At the MS2 level, KBeZn₁₂ in No. 226 shows a mass density of 6.56 g cm⁻³ and a density of states at the Fermi level of 0.13 per eV per atom.
According to r²SCAN, Mo₃ReC₄ in No. 187 has a mass density of 10.60 g cm⁻³, an E_hull (compound itself excluded from the hull) of 2 meV atom⁻¹, a cohesive energy (E_coh) of 6.99 eV/atom and a density of states at the Fermi level of 0.19 per eV per atom.
When AgGaGeSe4 (tetragonal, I-42d) is measured, the density is 5.389 g/cm³ (calculated from X-ray cell). At the r²SCAN+rVV10 level, AgGaGeSe₄ in No. 82 shows a mass density of 5.41 g cm⁻³, an E_hull (compound itself excluded from the hull) of -15 meV atom⁻¹ and a cohesive energy (E_coh) of 3.45 eV/atom.
At the r²SCAN+rVV10 level, ordered Sn₀.₅Si₀.₅As in No. 156 shows a mass density of 4.73 g cm⁻³, an E_hull (compound itself excluded from the hull) of 118 meV atom⁻¹ and a cohesive energy (E_coh) of 3.59 eV/atom.